Relaxed structures from a DFT study of interstitial H at the As core of the perfect 60° dislocation in GaAs (F-43m)

They can include metastable forms and reference structures, such as a clean host or a free molecule. Learned potentials proposed many of the starting structures, and made any amorphous part.

The defect in the dipole's cell (As288Ga288H, charge +1), relaxed in r2SCAN:
577
Lattice="18.9511 -19.7375 -0.8986 22.6495 19.7375 0.508 0 0 16.0337" pbc="T T T"
As 24.823 -0.434 -0.228
As 23.015 -3.711 0.014
Ga 18.339 -2.878 0.001
Ga 25.32 -2.87 0.016
Ga 23.181 -6.174 0.143
As 16.099 -3.749 0.088
As 11.144 -0.69 0.062
As 20.653 -16.863 0.206
Ga 23.037 -16.038 0.2
As 23.198 -13.57 0.234
As 25.612 -10.281 0.232
Ga 20.929 -9.456 0.223
As 20.874 -6.995 0.165
As 27.957 -6.917 0.208
Ga 16.267 -6.194 0.228
As 30.334 -3.432 0.19
Ga 16.127 -16.033 0.267
As 16.278 -13.579 0.327
Ga 25.561 -12.772 0.252
Ga 18.582 -12.741 0.265
As 18.625 -10.285 0.268
Ga 27.955 -9.434 0.273
Ga 30.298 -5.987 0.273
Ga 14.068 -9.478 0.388
As 14.008 -7.052 0.394
As 11.784 -10.286 0.511
Ga 11.612 -3.074 0.457
Ga 32.872 -2.735 0.494
Ga 9.463 -6.389 0.62
As 7.151 -7.062 0.72
As 9.432 -3.995 0.734
As 40.418 -0.436 0.662
As 33.5 -0.316 0.738
Ga 35.909 0.449 0.692
As 36.465 2.871 0.836
Ga 5.031 -3.028 0.861
As 5.354 -0.618 1.03
H 6.863 -0.513 0.985
Ga 1.183 0.444 1.043
Ga 32.142 3.969 1.007
Ga 34.446 7.045 0.96
As 9.023 2.918 1.148
As 29.906 3.109 1.141
As 32.134 6.357 1.059
Ga 9.337 0.524 1.189
Ga 27.564 7.068 1.239
Ga 29.812 10.267 1.162
Ga 11.476 3.618 1.298
As 11.376 6.109 1.26
Ga 13.705 6.984 1.334
As 13.679 9.486 1.278
As 27.52 9.487 1.254
Ga 22.961 10.257 1.35
Ga 25.288 13.525 1.336
Ga 25.449 3.739 1.412
As 18.41 6.152 1.41
As 25.316 6.183 1.352
Ga 20.715 6.975 1.404
As 20.66 9.433 1.376
Ga 16.02 10.295 1.35
As 22.992 12.707 1.378
As 16.067 12.776 1.355
Ga 18.425 13.565 1.396
As 25.391 15.964 1.415
As 16.266 2.845 1.47
As 23.214 2.858 1.505
Ga 18.57 3.689 1.495
As 18.613 16.027 1.457
Ga 20.984 16.865 1.463
As 14.427 -0.525 1.561
Ga 16.676 0.395 1.664
Ga 23.62 0.42 1.733
As 21.364 -0.442 1.751
As 28.273 -0.357 1.774
As 19.518 -3.717 2.027
Ga 21.795 -2.883 1.988
As 26.602 -3.656 2.064
Ga 14.931 -2.927 2.068
Ga 28.946 -2.769 2.122
Ga 30.269 0.904 2.066
Ga 19.542 -16.023 2.219
Ga 22.044 -12.74 2.238
As 22.096 -10.274 2.229
Ga 24.425 -9.457 2.225
As 17.42 -7.012 2.23
As 24.389 -6.98 2.162
Ga 19.699 -6.173 2.161
Ga 26.714 -6.135 2.188
As 17.205 -16.881 2.257
As 19.714 -13.565 2.261
Ga 15.183 -12.727 2.345
As 29.122 -10.3 2.301
Ga 17.484 -9.459 2.277
As 31.475 -6.877 2.31
As 15.199 -10.292 2.376
Ga 12.866 -6.268 2.417
As 12.749 -3.846 2.429
Ga 10.638 -9.523 2.538
Ga 33.853 -6.115 2.455
As 34.009 -3.632 2.506
As 10.608 -7.12 2.599
Ga 36.444 -2.858 2.569
As 36.965 -0.428 2.685
Ga 39.345 0.425 2.675
Ga 6.073 -6.224 2.754
As 6.142 -3.786 2.844
Ga 8.447 -3.1 2.775
Ga 32.57 0.732 2.786
Ga 35.466 3.792 2.861
As 35.542 6.214 2.942
As 2.247 -0.418 3.048
As 33.176 3.086 2.979
Ga 4.625 0.432 3.118
As 5.242 2.843 3.086
Ga 30.999 7.111 3.087
As 30.965 9.512 3.144
As 9.091 -0.739 3.196
Ga 7.702 3.618 3.157
Ga 28.764 3.901 3.163
As 7.778 6.112 3.16
As 28.721 6.308 3.225
Ga 10.155 6.918 3.247
As 12.695 2.731 3.328
As 24.112 9.45 3.346
Ga 12.494 10.334 3.263
Ga 26.394 10.296 3.277
As 26.421 12.732 3.324
As 26.6 2.912 3.422
Ga 15.016 3.649 3.439
As 14.896 6.136 3.362
As 21.887 6.157 3.413
Ga 17.221 6.974 3.403
Ga 24.165 7.002 3.361
As 17.184 9.45 3.364
Ga 19.511 10.264 3.382
As 19.564 12.73 3.399
Ga 21.89 13.559 3.396
Ga 24.402 16.88 3.449
Ga 13.142 0.247 3.459
As 19.773 2.858 3.525
Ga 22.046 3.702 3.494
As 22.073 16.02 3.463
As 17.894 -0.444 3.718
Ga 20.158 0.411 3.712
Ga 27.043 0.496 3.725
As 24.822 -0.435 3.781
As 23.014 -3.711 4.022
Ga 18.334 -2.879 4.008
Ga 25.319 -2.871 4.024
As 16.094 -3.749 4.096
As 20.657 -16.864 4.211
Ga 23.046 -16.037 4.202
As 23.199 -13.568 4.238
As 25.611 -10.276 4.239
Ga 20.929 -9.456 4.231
As 20.874 -6.995 4.173
As 27.956 -6.914 4.218
Ga 16.266 -6.193 4.233
Ga 23.18 -6.174 4.151
As 30.333 -3.431 4.199
Ga 16.127 -16.032 4.275
As 16.278 -13.578 4.335
Ga 25.561 -12.767 4.259
Ga 18.582 -12.74 4.273
As 18.624 -10.284 4.276
Ga 27.953 -9.43 4.285
Ga 30.298 -5.986 4.283
Ga 14.069 -9.479 4.396
As 14.01 -7.055 4.404
As 11.785 -10.286 4.519
Ga 11.648 -3.04 4.465
Ga 32.871 -2.735 4.503
As 11.172 -0.668 4.476
Ga 9.465 -6.371 4.63
As 7.158 -7.06 4.734
As 9.456 -3.981 4.747
As 40.413 -0.436 4.672
As 33.5 -0.315 4.746
Ga 35.909 0.45 4.701
As 36.465 2.872 4.845
Ga 5.158 -2.876 4.882
Ga 32.142 3.968 5.015
Ga 34.447 7.044 4.968
As 5.723 -0.457 5.084
Ga 1.178 0.443 5.058
Ga 8.131 0.382 5.123
As 29.906 3.11 5.149
As 32.135 6.357 5.067
As 8.849 2.767 5.173
Ga 27.565 7.068 5.248
Ga 29.814 10.269 5.171
Ga 11.39 3.477 5.293
As 11.327 6.019 5.268
Ga 13.665 6.936 5.34
As 13.661 9.454 5.287
As 27.522 9.488 5.265
Ga 25.325 13.578 5.345
Ga 25.449 3.739 5.421
As 18.414 6.155 5.42
As 25.317 6.183 5.361
Ga 20.719 6.983 5.413
As 20.671 9.444 5.385
Ga 16.006 10.277 5.359
Ga 22.975 10.277 5.358
As 23.022 12.734 5.387
As 16.06 12.764 5.364
Ga 18.418 13.559 5.406
As 25.492 16.033 5.426
As 16.267 2.84 5.482
As 23.214 2.858 5.514
Ga 18.569 3.69 5.505
As 18.608 16.023 5.468
Ga 20.978 16.864 5.477
As 14.454 -0.536 5.564
Ga 16.685 0.391 5.682
Ga 23.619 0.419 5.741
As 21.361 -0.443 5.758
As 28.273 -0.357 5.782
As 19.516 -3.718 6.035
Ga 21.793 -2.884 5.996
As 26.601 -3.656 6.073
Ga 14.932 -2.928 6.087
Ga 28.945 -2.769 6.131
Ga 30.268 0.904 6.074
Ga 19.545 -16.022 6.225
Ga 22.045 -12.741 6.246
As 22.096 -10.274 6.236
Ga 24.424 -9.456 6.234
As 17.418 -7.011 6.239
As 24.388 -6.98 6.171
Ga 19.698 -6.174 6.17
Ga 26.713 -6.134 6.197
As 17.206 -16.88 6.264
As 19.714 -13.564 6.269
As 29.119 -10.312 6.306
Ga 17.484 -9.458 6.286
As 31.473 -6.883 6.317
Ga 15.184 -12.726 6.354
As 15.199 -10.291 6.386
Ga 12.872 -6.275 6.433
As 12.756 -3.863 6.437
Ga 10.638 -9.521 6.546
Ga 33.85 -6.119 6.463
As 34.007 -3.634 6.514
As 10.611 -7.12 6.605
Ga 36.44 -2.859 6.577
As 36.962 -0.428 6.694
Ga 39.342 0.426 6.684
Ga 6.068 -6.219 6.761
Ga 8.449 -3.096 6.801
Ga 32.569 0.732 6.793
As 6.151 -3.786 6.861
Ga 35.467 3.792 6.869
As 2.264 -0.418 7.046
As 33.177 3.085 6.987
As 35.543 6.215 6.951
As 9.048 -0.731 7.112
Ga 4.642 0.433 7.077
As 5.21 2.859 7.112
Ga 31 7.11 7.095
Ga 7.651 3.635 7.162
Ga 28.764 3.901 7.172
As 7.764 6.121 7.175
As 28.722 6.307 7.234
Ga 10.143 6.9 7.25
As 30.966 9.512 7.153
As 12.68 2.709 7.33
Ga 12.489 10.325 7.27
Ga 26.393 10.299 7.284
As 26.42 12.735 7.333
Ga 13.146 0.235 7.446
As 26.601 2.912 7.43
Ga 15 3.643 7.439
As 14.886 6.128 7.367
As 21.888 6.159 7.422
Ga 17.214 6.97 7.409
Ga 24.166 7.004 7.369
As 17.181 9.447 7.371
As 24.113 9.453 7.355
Ga 19.51 10.265 7.389
As 19.567 12.73 7.405
Ga 21.895 13.563 7.401
Ga 24.421 16.886 7.445
As 19.773 2.858 7.533
Ga 22.047 3.703 7.503
As 22.087 16.022 7.465
As 17.902 -0.446 7.732
Ga 20.163 0.411 7.724
Ga 27.043 0.496 7.733
As 24.822 -0.434 7.788
As 23.013 -3.711 8.031
Ga 18.336 -2.881 8.02
Ga 25.318 -2.87 8.033
As 16.098 -3.751 8.11
As 20.647 -16.862 8.223
Ga 23.025 -16.028 8.221
Ga 20.93 -9.458 8.241
As 20.873 -6.996 8.182
As 27.955 -6.918 8.225
Ga 16.267 -6.192 8.245
Ga 23.179 -6.175 8.16
As 30.332 -3.434 8.206
Ga 16.13 -16.031 8.283
As 16.279 -13.577 8.344
As 23.194 -13.562 8.252
Ga 25.554 -12.762 8.273
Ga 18.584 -12.74 8.283
As 18.624 -10.283 8.286
As 25.608 -10.273 8.251
Ga 27.953 -9.436 8.291
Ga 30.296 -5.989 8.29
Ga 14.07 -9.481 8.409
As 14.012 -7.059 8.42
As 11.136 -0.637 8.419
As 11.785 -10.285 8.528
Ga 11.639 -3.014 8.451
Ga 32.868 -2.736 8.51
Ga 9.47 -6.374 8.637
As 7.159 -7.058 8.738
As 40.417 -0.436 8.675
Ga 35.905 0.45 8.707
As 9.466 -3.99 8.758
As 33.497 -0.316 8.754
Ga 5.155 -2.865 8.887
As 36.466 2.872 8.853
Ga 32.143 3.967 9.023
Ga 34.446 7.046 8.977
As 5.699 -0.448 9.078
Ga 8.119 0.337 9.078
Ga 1.187 0.441 9.055
As 32.136 6.355 9.075
As 8.827 2.744 9.157
As 29.907 3.108 9.157
Ga 29.814 10.272 9.178
Ga 11.363 3.461 9.288
As 11.32 6.008 9.272
Ga 13.658 6.929 9.346
Ga 27.566 7.07 9.255
As 13.658 9.449 9.294
As 27.523 9.49 9.271
Ga 25.45 3.74 9.429
As 18.411 6.154 9.426
As 25.318 6.184 9.369
Ga 20.717 6.982 9.42
As 20.67 9.443 9.392
Ga 16.004 10.274 9.366
Ga 22.973 10.278 9.366
As 23.021 12.734 9.394
As 16.06 12.762 9.37
Ga 18.419 13.558 9.412
Ga 25.324 13.582 9.353
As 25.491 16.035 9.431
As 16.261 2.838 9.483
As 23.216 2.858 9.521
Ga 18.564 3.689 9.51
As 18.611 16.022 9.472
Ga 20.983 16.864 9.477
As 14.447 -0.54 9.569
Ga 16.678 0.39 9.686
As 21.366 -0.442 9.768
As 28.273 -0.358 9.79
Ga 23.622 0.42 9.75
As 19.517 -3.718 10.046
Ga 21.794 -2.884 10.006
As 26.601 -3.656 10.081
Ga 14.926 -2.925 10.096
Ga 28.945 -2.77 10.138
Ga 30.269 0.903 10.084
Ga 19.544 -16.022 10.239
As 22.095 -10.274 10.249
Ga 24.424 -9.457 10.246
As 24.388 -6.98 10.182
Ga 19.698 -6.173 10.179
Ga 26.713 -6.136 10.204
As 17.205 -16.882 10.275
As 19.714 -13.565 10.28
Ga 22.045 -12.741 10.261
As 29.119 -10.315 10.313
Ga 17.483 -9.457 10.297
As 17.418 -7.009 10.251
As 31.473 -6.884 10.324
Ga 15.184 -12.726 10.365
As 15.199 -10.291 10.399
Ga 12.865 -6.26 10.438
As 12.741 -3.846 10.436
Ga 33.849 -6.12 10.469
As 34.006 -3.635 10.52
Ga 10.638 -9.52 10.556
As 10.609 -7.12 10.617
Ga 36.439 -2.86 10.581
As 36.96 -0.429 10.698
Ga 39.338 0.425 10.684
Ga 6.065 -6.221 10.763
Ga 8.444 -3.102 10.799
Ga 32.57 0.732 10.803
As 6.146 -3.79 10.862
Ga 35.467 3.792 10.877
As 33.176 3.086 10.996
As 35.543 6.215 10.959
As 9.035 -0.735 11.089
As 2.251 -0.42 11.053
Ga 4.625 0.43 11.069
As 5.208 2.854 11.119
Ga 31 7.109 11.102
Ga 7.653 3.622 11.15
Ga 28.765 3.9 11.179
As 7.764 6.111 11.181
As 28.722 6.306 11.241
As 30.967 9.51 11.158
As 12.68 2.714 11.327
Ga 10.142 6.895 11.253
Ga 12.488 10.324 11.276
Ga 26.393 10.297 11.291
As 26.418 12.733 11.339
Ga 13.137 0.243 11.442
As 26.601 2.911 11.439
Ga 15.002 3.645 11.443
As 14.886 6.129 11.373
As 21.888 6.158 11.428
Ga 17.215 6.971 11.415
Ga 24.166 7.003 11.376
As 17.181 9.446 11.378
As 24.112 9.452 11.362
Ga 19.509 10.264 11.396
As 19.565 12.729 11.412
Ga 21.892 13.561 11.406
Ga 24.412 16.884 11.446
As 19.775 2.858 11.537
Ga 22.048 3.703 11.509
As 22.081 16.02 11.47
As 17.904 -0.444 11.734
Ga 20.165 0.411 11.73
Ga 27.043 0.496 11.742
As 24.823 -0.435 11.798
As 23.015 -3.711 12.04
Ga 18.334 -2.879 12.028
Ga 25.32 -2.871 12.041
As 16.091 -3.743 12.122
As 20.654 -16.867 12.235
Ga 23.043 -16.038 12.236
As 20.874 -6.995 12.191
As 27.956 -6.917 12.232
Ga 23.18 -6.174 12.169
As 30.333 -3.433 12.214
Ga 16.127 -16.034 12.292
As 23.198 -13.57 12.266
Ga 25.562 -12.775 12.284
Ga 18.582 -12.74 12.292
As 18.624 -10.284 12.295
As 25.611 -10.282 12.261
Ga 20.929 -9.456 12.25
Ga 27.953 -9.434 12.296
Ga 16.264 -6.187 12.256
Ga 30.298 -5.987 12.297
As 16.279 -13.58 12.353
Ga 14.067 -9.474 12.417
As 14.006 -7.048 12.426
As 11.116 -0.625 12.397
As 11.785 -10.286 12.537
Ga 11.624 -3 12.454
Ga 32.872 -2.735 12.518
Ga 9.464 -6.37 12.646
As 7.156 -7.065 12.74
As 40.401 -0.438 12.679
Ga 35.91 0.449 12.717
As 9.451 -3.982 12.77
As 33.5 -0.316 12.763
Ga 5.138 -2.882 12.884
As 36.465 2.871 12.862
Ga 32.142 3.969 13.032
Ga 34.447 7.045 12.985
As 5.687 -0.466 13.062
Ga 8.107 0.324 13.055
Ga 1.161 0.441 13.052
As 8.843 2.725 13.143
As 32.135 6.357 13.084
As 29.906 3.11 13.167
Ga 29.814 10.266 13.183
Ga 11.374 3.466 13.285
As 11.326 6.011 13.279
Ga 27.565 7.066 13.262
As 13.66 9.452 13.301
As 27.522 9.485 13.278
Ga 25.449 3.738 13.437
As 18.415 6.156 13.432
As 25.316 6.182 13.376
Ga 13.664 6.934 13.353
Ga 20.72 6.982 13.427
As 20.669 9.443 13.399
Ga 16.005 10.276 13.374
Ga 22.972 10.274 13.373
As 23.016 12.731 13.401
As 16.058 12.763 13.378
Ga 18.417 13.557 13.419
Ga 25.318 13.573 13.359
As 25.477 16.026 13.434
As 16.271 2.843 13.485
As 23.214 2.857 13.529
Ga 18.572 3.692 13.515
As 18.605 16.022 13.478
Ga 20.973 16.862 13.481
As 14.447 -0.522 13.575
Ga 16.687 0.393 13.688
As 21.364 -0.442 13.777
As 28.274 -0.357 13.799
Ga 23.621 0.419 13.759
Ga 21.795 -2.883 14.013
As 19.518 -3.717 14.052
As 26.602 -3.657 14.09
Ga 14.927 -2.911 14.111
Ga 28.947 -2.769 14.147
Ga 30.269 0.904 14.091
Ga 19.542 -16.024 14.244
As 24.389 -6.981 14.189
Ga 19.699 -6.172 14.187
Ga 26.714 -6.136 14.213
As 17.205 -16.883 14.283
As 19.714 -13.566 14.288
Ga 22.044 -12.74 14.267
As 22.096 -10.274 14.256
As 29.122 -10.305 14.319
Ga 17.484 -9.458 14.304
Ga 24.425 -9.457 14.252
As 17.419 -7.01 14.257
As 31.475 -6.879 14.332
Ga 15.183 -12.727 14.371
As 15.199 -10.291 14.403
Ga 12.863 -6.252 14.447
As 12.737 -3.828 14.442
Ga 33.853 -6.116 14.478
As 34.009 -3.633 14.529
Ga 10.638 -9.521 14.563
As 10.609 -7.119 14.621
Ga 36.443 -2.859 14.592
As 36.964 -0.429 14.71
Ga 39.344 0.424 14.7
Ga 6.057 -6.248 14.765
Ga 8.401 -3.127 14.808
Ga 32.57 0.732 14.811
As 6.108 -3.822 14.866
Ga 35.466 3.792 14.886
As 2.219 -0.422 15.048
Ga 4.582 0.428 15.015
As 33.176 3.086 15.005
As 35.542 6.214 14.968
As 8.851 -0.73 15.128
As 5.233 2.832 15.14
Ga 7.696 3.595 15.139
Ga 30.999 7.112 15.112
Ga 28.764 3.902 15.188
As 7.778 6.095 15.195
As 30.965 9.514 15.168
As 28.721 6.308 15.25
Ga 10.154 6.91 15.257
Ga 12.494 10.332 15.283
Ga 26.388 10.286 15.297
As 26.406 12.718 15.346
As 12.704 2.78 15.352
As 26.601 2.912 15.447
Ga 15.038 3.669 15.449
As 14.9 6.148 15.382
As 21.885 6.155 15.437
Ga 17.227 6.979 15.422
Ga 24.163 6.998 15.384
As 24.107 9.444 15.37
As 17.185 9.453 15.387
Ga 19.512 10.266 15.403
As 19.563 12.73 15.42
Ga 21.889 13.558 15.413
Ga 24.397 16.877 15.446
Ga 13.25 0.356 15.478
As 19.772 2.858 15.548
Ga 22.046 3.701 15.518
As 22.069 16.018 15.476
As 17.898 -0.444 15.744
Ga 20.161 0.411 15.74
Ga 27.043 0.497 15.75
